Computed values

Calculations on P at the (11-24)[1-100] symmetric tilt grain boundary in hcp Ru (interstitial, 1.55 solute atoms per nm²) with r2SCAN yield a minimum P–Ru separation of 2.24 angstrom, a QTAIM (Bader) atomic charge of the P solute of -0.22 e and an expansion normal to the boundary relative to the clean boundary of 0.13 angstrom.

With r2SCAN, we obtain for P_Ru substitution at the Σ3 (112)[1-10] STGB in CsCl-type RuAl (1.15 at/nm² of solute) a minimum P–Ru separation of 2.47 angstrom, a minimum P–Al separation of 2.56 angstrom, a QTAIM (Bader) atomic charge of the P solute of -1.13 e and an expansion normal to the boundary relative to the clean boundary of -0.01 angstrom.